First-principles data

VPt2S3Se3 (P3m1) by r2SCAN (remark: doubtful: it includes the strain energy of another functional's geometry) => formation energy per atom -0.56 eV per atom
indium antimonide-I by PET-OMAD-S (machine-learned potential) => formation energy per atom -0.08 eV per atom; vs measured: formation enthalpy = -30.5 kJ/mol (cubic, 298 K)
Sc₂YAlO₆ (No. 8) by MACE-MPA-0 (machine-learned potential) => formation energy per atom -3.43 eV per atom
Tm₄MgHgS₈ (No. 216) by MACE-MPA-0 (machine-learned potential) => formation energy per atom -1.72 eV per atom
CuCNO (No. 160) by r2SCAN (remark: doubtful: it includes the strain energy of another functional's geometry) => formation energy per atom -0.16 eV per atom
zinc tin nitride (ZnSnN₂) (No. 6) by PET-OMat-S (machine-learned potential) => formation energy per atom 0.03 eV per atom
MgCdPI (No. 156) by PBEsol+D3(BJ) => formation energy per atom -0.53 eV per atom
InGa₂B₃N₆ (No. 156) by r2SCAN (remark: doubtful: it includes the strain energy of another functional's geometry) => formation energy per atom -0.28 eV per atom